First-principles data

Task: estimate the SevenNet-0 (machine-learned potential) result for K₃SeO₄F (space group I4/mcm, tetragonal).
Answer: formation enthalpy -1.73 eV/atom

Task: estimate the SCAN result for CoNi₂Cu₅ (space group C2/m, monoclinic) (remark: doubtful: it includes the strain energy of another functional's geometry).
Answer: formation enthalpy 0.06 eV/atom

Q: What does DFT (PBEsol) give for LaFeIrSi2 (space group C2)?
A: The formation enthalpy is -0.88 eV/atom.

Q: What does DFT-LDA give for Sr₂Si₃O₈ (space group C2/m, monoclinic) (remark: doubtful: it includes the strain energy of another functional's geometry)?
A: The formation enthalpy is -3.13 eV/atom.

Task: estimate the DFT (PBEsol) result for ScNi₃Ga₂ (space group P6₃/mmc, hexagonal).
Answer: formation enthalpy -0.59 eV/atom

Task: estimate the hybrid DFT (HSE06) result for Hf₂TaSi₂Ge (space group Cmmm, orthorhombic).
Answer: formation enthalpy -0.40 eV/atom

Q: What does DFT-LDA give for K₂PdCd₂Cl₈ (space group C2/m, monoclinic) (remark: doubtful: it includes the strain energy of another functional's geometry)?
A: The formation enthalpy is -1.50 eV/atom.

Q: What does hybrid DFT (HSE06) give for FeCo2Pt3 (space group Cm)?
A: The formation enthalpy is -0.33 eV/atom.